NaPAsI (#99) by PBEsol+SOC (remark: doubtful: it includes the strain energy of another functional's geometry) -> formation energy per atom -0.21 eV/atom
LaLuAl2O6 (I-42m) by PBE+D4 -> calculated smallest valence-to-conduction band gap at the same k-point 3.836 eV
AlYP2 (#156), on the lattice of InAlP2 by PET-OMat-S (machine-learned potential) -> C11 93.21 GPa, C12 80.80 GPa, C13 80.58 GPa, C33 112.6 GPa, C44 -25.44 GPa
Ru4GeSi (#187) by r2SCAN -> average DOS within approximately ±0.2 eV of the Fermi level 0.865 states/eV per atom, degree of spin polarisation around EF -48.21 %, max. atomic spin moment ms 1.086 Bohr magnetons
Ge2Au2Te5 (#156), P3m1 order with 14% unlike pairs by PET-MAD-S 1.6 (machine-learned potential) -> atomic volume 26.9 Å^3/atom
SnCaCl4 (#129), on the lattice of CaGeCl4 by LDA -> calculated energy band gap 2.37 eV
ScBaSiH (#187) by PET-OMat-S (machine-learned potential) -> lowest zone-center optical phonon frequency (negative if imaginary) 97.06 cm⁻¹
ZrMnIn2Te4 (#121) by PBEsol -> atomic volume 29.5 Å^3/atom
MoWO6 (#11) by r2SCAN+rVV10 -> electron effective mass 0.52 mₑ
TaTiC2 (#123) by r2SCAN -> formation energy per atom -0.95 eV/atom
InGaPSb (#25) by WC -> calculated energy band gap 0.00 eV
GeSi3O8 (#150), +1% biaxial strain in the (0001) plane by PBEsol -> unit cell dimension a 5.117 Å, lattice parameter c 17.58 Å, crystal density 2.373 g/cm³, average distance from each atom to its closest neighbor 1.636 Å, shortest O–X distance (X in the first shell) 1.619 Å, strain component in the direction normal to (0001) -0.245 %